First-principles data

the second transition state in the aqueous cleavage of the Si-N bond of Si(OH)3-N(SiH3)2 (a cluster model of silicon nitride) by NH2O⁻, 3 further explicit waters, etchant at 1 mol/L, associative path; at this point: Si-N breaks
functional: B3LYP-D4/C-PCM
silicon–nitrogen separation along the bond to the leaving group: 2.387 Å
imaginary frequency (absolute value): 180 cm-1

third TS of HF₂⁻-induced Si–N bond scission in aqueous Si(NH₂)₂(OH)-N(SiH₃)₂ (a molecular model of silicon nitride), 3 further explicit waters, etchant at 1 mol/L, associative path; at this point: H transfer
functional: B3LYP-D4/C-PCM
silicon–nitrogen separation along the bond to the leaving group: 1.848 Å
imaginary frequency (absolute value): 354 cm-1

first intermediate in the aqueous cleavage of the Si-N bond of Si(OPO(OH)2)(OH)2-NHSiH3 (a cluster model of nitride in phosphoric acid) by F⁻, 3 further explicit waters, etchant at 1 mol/L, associative path; at this point: adduct
functional: B3LYP-D4/C-PCM
silicon–nitrogen separation along the bond to the leaving group: 1.747 Å
Si-F bond length (entering group): 1.712 Å
∠(new ligand–central atom–leaving group): 92 deg

protolytic elimination of HCl from SiCl₄ + (CH₃)₃CNH₂ to form SiCl₃NHC(CH₃)₃ in the gas phase
functional: ωB97X-D3(BJ)
distance between the newly bonded Si and N atoms in the first product: 1.68 Å
Mayer bond order of the new Si-N bond in the first product: 1.31
q_Si (Hirshfeld, product 1): 0.38 e
d(H–Cl) of the new bond in the second product: 1.28 Å
MBO(H–Cl) for the new bond in the second product: 0.99